{"formula": "wurtzite InP", "sg": "P63mc", "case": "(10-10) surface, 14.5 Å film", "experimental value": "InP (F-43m): surface energy 0.86 J/m² (single crystal, (110) face, indentation bend fracture)", "xc": "MACE-MPA-0 (machine-learned potential)", "surface energy [J/m2]": 0.52}
{"formula": "N8 Nb7 Ti1", "sg": "Pmm2", "case": "neutral N vacancy (site 1 of 4), 32-atom cell", "xc": "DFT-PBEsol", "density of states within about 0.4 eV of the Fermi level [states/eV per atom]": 0.315}
{"formula": "Co2 Mn1 Ni1(110)", "sg": "Pmm2", "case": "8.2 Å film", "xc": "r2SCAN+rVV10", "magnetic moment [μB/atom]": 2.01}
{"formula": "Sc2AlGaO6", "sg": "R3", "xc": "DFT-PBE", "density [g/cm³]": 4.405, "mean distance to the nearest neighbour [Å]": 1.964, "lattice constant a [Å]": 5.151, "lattice constant c [Å]": 13.91, "mean distance from Al to its 6 nearest neighbours [Å]": 1.954, "mean distance from Ga to its 6 nearest neighbours [Å]": 2.041}
{"formula": "willemite-II Si3N4", "case": "neutral N vacancy, 28-atom cell", "xc": "DFT (LDA)", "net spin moment of the cell [μB]": 0.999, "largest spin moment on one atom [μB]": 0.089}
{"formula": "Ge3 Si2 Sn1", "sg": "Pmn2_1", "xc": "DFT-PBE", "lattice constant a [Å]": 4.109, "lattice constant b [Å]": 12.29, "lattice constant c [Å]": 5.792, "density [g/cm³]": 4.459, "mean distance to the nearest neighbour [Å]": 2.444, "shortest distance between two atoms other than H [Å]": 2.363}
{"formula": "alpha-cristobalite GeO2", "experimental value": "a = 4.99, c = 7.06 Å (α-cristobalite type); GeO2 (amorphous, glass): density 3.65 g/cm³", "xc": "DFT-r2SCAN", "density [g/cm³]": 3.935, "mean distance to the nearest neighbour [Å]": 1.745, "lattice constant a [Å]": 4.983, "lattice constant c [Å]": 7.113, "mean distance from Ge to its 4 nearest neighbours [Å]": 1.745}
{"formula": "Bi1 Cu6 Zn1", "sg": "P-6m2", "xc": "DFT-r2SCAN", "density of states within about 0.4 eV of the Fermi level [states/eV per atom]": 0.288}
{"formula": "Se1 Te3 W1 Zr1", "sg": "P3m1", "xc": "rVV10", "density of states within about 0.4 eV of the Fermi level [states/eV per atom]": 0.442}
{"formula": "alpha-Li3BN2", "case": "Si incorporated on the B sublattice, 1 in 4", "xc": "DFT-r2SCAN", "net spin moment of the cell [μB]": 1, "largest spin moment on one atom [μB]": 0.143}
{"formula": "S1 Se1 Sn1", "sg": "P3m1", "case": "neutral Se vacancy (site 1 of 3), 36-atom cell", "xc": "PBE+D3(BJ)", "mean outward shift of the defect site's first shell of neighbours [Å]": 0.008, "largest shift of a host atom [Å]": 0.629}
{"formula": "Si6 Ta2 Ti1(001)", "sg": "C222", "case": "13.2 Å film", "xc": "WC", "work function [eV]": 4.05}